First-principles data

With DFT (r2SCAN), we obtain for an O atom (bonded to 1 In and 2 Ga; 3.17 Å from the defect) at an O vacancy (charge +2; the missing O was bonded to 1 In, 1 Ga and 2 Zn; nearest metals In at 2.2 Å, Ga at 2.4 Å, Zn at 2.4 Å, Zn at 2.5 Å and In at 3.6 Å) in non-crystalline InGaZnO4 formed by cooling at 270 kelvin per picosecond (remark: not checked against measurements; a learned potential made the glass; without the cell's charged background, about 0.2 eV higher per unit of positive charge; with the core hole its sign may differ) an O 1s XPS binding energy shift (initial-state approximation) referenced to the mean of all O sites in the defect-free film of 0.95 eV and an initial-state O 1s core-level shift (CLS) from the same atom's binding energy in the pristine structure of 0.34 eV.

With DFT (r2SCAN), we obtain for an O atom (bonded to 2 Ga; 3.69 Å from the defect) at an O vacancy (charge 0; the missing O was bonded to 3 In; nearest metals In at 1.8 Å, In at 2.0 Å, In at 2.0 Å, Ga at 3.2 Å and In at 3.6 Å) in amorphous ternary oxide containing indium and gallium in a mole ratio of 1 to 1 (remark: not checked against measurements; a learned potential made the glass; with the core hole its sign may differ) an O 1s XPS binding energy shift (initial-state approximation) referenced to the mean of all O sites in the defect-free film of -0.38 eV and an initial-state O 1s core-level shift (CLS) from the same atom's binding energy in the pristine structure of -0.07 eV.

With DFT (r2SCAN), we obtain for an O atom (bonded to 1 In, 1 Ga and 1 Zn; 2.82 Å from the defect) at interstitial H (charge +1; as a hydroxyl; nearest metals In at 2.6 Å, In at 2.8 Å, In at 2.8 Å, In at 3.0 Å and Ga at 3.1 Å) in a-In–Ga–Zn–O with cation ratio In:Ga:Zn = 2:1:1 (remark: not checked against measurements; a learned potential made the glass; without the cell's charged background, about 0.2 eV higher per unit of positive charge; with the core hole its sign may differ) an O 1s XPS binding energy shift (initial-state approximation) referenced to the mean of all O sites in the defect-free film of 0.42 eV and an initial-state O 1s core-level shift (CLS) from the same atom's binding energy in the pristine structure of 0.03 eV.

With DFT (r2SCAN), we obtain for an O atom (bonded to 1 In and 3 Zn; 2.84 Å from the defect) at an O vacancy holding one H (charge +1; as H on metal; the missing O was bonded to 1 In and 3 Zn; nearest metals Zn at 1.9 Å, Zn at 2.0 Å, In at 2.3 Å, Zn at 2.4 Å and Zn at 3.1 Å) in amorphous ternary oxide containing indium and zinc in a mole ratio of 1 to 3 (remark: not checked against measurements; a learned potential made the glass; without the cell's charged background, about 0.2 eV higher per unit of positive charge; with the core hole its sign may differ) an O 1s XPS binding energy shift (initial-state approximation) referenced to the mean of all O sites in the defect-free film of 0.35 eV and an initial-state O 1s core-level shift (CLS) from the same atom's binding energy in the pristine structure of 0.13 eV.

With DFT (r2SCAN), we obtain for an O atom (bonded to 2 In, 1 Ga and 1 Zn; 3.04 Å from the defect) at interstitial H (charge -1; as H on metal; nearest metals In at 1.8 Å, In at 2.1 Å, Zn at 2.6 Å, Ga at 3.1 Å and In at 3.2 Å) in a-In–Ga–Zn–O with cation ratio In:Ga:Zn = 3:1:2 (remark: not checked against measurements; a learned potential made the glass; usually not the lowest form at this charge; without the cell's charged background, about 0.2 eV higher per unit of positive charge; with the core hole its sign may differ) an O 1s XPS binding energy shift (initial-state approximation) referenced to the mean of all O sites in the defect-free film of 0.14 eV and an initial-state O 1s core-level shift (CLS) from the same atom's binding energy in the pristine structure of -0.14 eV.

Calculations on an O atom (bonded to 1 In and 3 Zn; 3.11 Å from the defect) at an O vacancy holding one H (charge -1; as H on metal; the missing O was bonded to 1 In, 1 Ga and 2 Zn; nearest metals Zn at 2.0 Å, In at 2.1 Å, Zn at 2.3 Å, Ga at 2.4 Å and Zn at 2.9 Å) in a-In–Ga–Zn–O with cation ratio In:Ga:Zn = 5:1:6 with DFT (r2SCAN) (remark: not checked against measurements; a learned potential made the glass; it may ionize in a larger cell; metals trap two of the electrons, and in HSE06 such forms are almost never as stable as charge +1; without the cell's charged background, about 0.2 eV higher per unit of positive charge; with the core hole its sign may differ) yield an O 1s XPS binding energy shift (initial-state approximation) referenced to the mean of all O sites in the defect-free film of 0.06 eV and an initial-state O 1s core-level shift (CLS) from the same atom's binding energy in the pristine structure of 0.08 eV.

Calculations on an O atom (bonded to 2 In and 1 Ga; 3.56 Å from the defect) at interstitial H (charge -1; as a hydroxyl; nearest metals Zn at 2.5 Å, In at 2.7 Å, Ga at 2.8 Å, In at 2.8 Å and In at 3.0 Å) in amorphous In-Ga-Zn oxide (In:Ga:Zn = 1:3:2) with DFT (r2SCAN) (remark: not checked against measurements; a learned potential made the glass; metals trap two of the electrons, and in HSE06 such forms are almost never as stable as charge +1; includes a lasting rearrangement of the glass; without the cell's charged background, about 0.2 eV higher per unit of positive charge; with the core hole its sign may differ) yield an O 1s XPS binding energy shift (initial-state approximation) referenced to the mean of all O sites in the defect-free film of 0.00 eV and an initial-state O 1s core-level shift (CLS) from the same atom's binding energy in the pristine structure of 0.14 eV.

With DFT (r2SCAN), we obtain for an O atom (bonded to 2 In and 2 Zn; 3.99 Å from the defect) at interstitial H (charge -1; as H on metal; nearest metals In at 2.0 Å, In at 2.0 Å, Zn at 2.8 Å, In at 2.9 Å and In at 3.8 Å) in amorphous ternary oxide containing indium and zinc in a mole ratio of 1 to 1 (remark: not checked against measurements; a learned potential made the glass; usually not the lowest form at this charge; without the cell's charged background, about 0.2 eV higher per unit of positive charge; with the core hole its sign may differ) an O 1s XPS binding energy shift (initial-state approximation) referenced to the mean of all O sites in the defect-free film of 0.12 eV and an initial-state O 1s core-level shift (CLS) from the same atom's binding energy in the pristine structure of -0.12 eV.

Calculations on an O atom (bonded to 2 In and 1 Ga; 3.81 Å from the defect) at interstitial H (charge +1; as a hydroxyl; nearest metals Ga at 2.4 Å, Ga at 2.7 Å, In at 2.8 Å, Ga at 3.1 Å and Ga at 3.4 Å) in a-In–Ga–Zn–O with cation ratio In:Ga:Zn = 3:2:1 with DFT (r2SCAN) (remark: not checked against measurements; a learned potential made the glass; without the cell's charged background, about 0.2 eV higher per unit of positive charge; with the core hole its sign may differ) yield an O 1s XPS binding energy shift (initial-state approximation) referenced to the mean of all O sites in the defect-free film of -0.35 eV and an initial-state O 1s core-level shift (CLS) from the same atom's binding energy in the pristine structure of -0.01 eV.

With DFT (r2SCAN), we obtain for an O atom (bonded to 1 In and 2 Ga; 3.15 Å from the defect) at interstitial H (charge -1; as a hydroxyl; nearest metals Zn at 2.3 Å, Ga at 2.4 Å, Ga at 2.4 Å, In at 2.8 Å and In at 2.9 Å) in amorphous In-Ga-Zn oxide (In:Ga:Zn = 2:2:1) (remark: not checked against measurements; a learned potential made the glass; it may ionize in a larger cell; metals trap two of the electrons, and in HSE06 such forms are almost never as stable as charge +1; without the cell's charged background, about 0.2 eV higher per unit of positive charge; with the core hole its sign may differ) an O 1s XPS binding energy shift (initial-state approximation) referenced to the mean of all O sites in the defect-free film of -0.08 eV and an initial-state O 1s core-level shift (CLS) from the same atom's binding energy in the pristine structure of -0.05 eV.

With DFT (r2SCAN), we obtain for an O atom (bonded to 3 In and 1 Zn; 2.74 Å from the defect) at an O vacancy (charge 0; the missing O was bonded to 2 In and 2 Zn; nearest metals Zn at 1.6 Å, Zn at 1.7 Å, In at 1.9 Å, In at 2.6 Å and Ga at 3.4 Å) in a-In–Ga–Zn–O with cation ratio In:Ga:Zn = 2:1:2 (remark: not checked against measurements; a learned potential made the glass; with the core hole its sign may differ) an O 1s XPS binding energy shift (initial-state approximation) referenced to the mean of all O sites in the defect-free film of 0.38 eV and an initial-state O 1s core-level shift (CLS) from the same atom's binding energy in the pristine structure of 0.18 eV.

Calculations on an O atom (bonded to 3 Ga; 2.42 Å from the defect) at an O vacancy holding one H (charge +1; as H on metal; the missing O was bonded to 3 Ga; nearest metals Ga at 1.8 Å, Ga at 2.0 Å, Ga at 2.9 Å, Ga at 3.0 Å and Ga at 3.4 Å) in amorphous Ga2O3 with DFT (r2SCAN) (remark: not checked against measurements; a learned potential made the glass; without the cell's charged background, about 0.2 eV higher per unit of positive charge; with the core hole its sign may differ) yield an O 1s XPS binding energy shift (initial-state approximation) referenced to the mean of all O sites in the defect-free film of -0.04 eV and an initial-state O 1s core-level shift (CLS) from the same atom's binding energy in the pristine structure of 0.17 eV.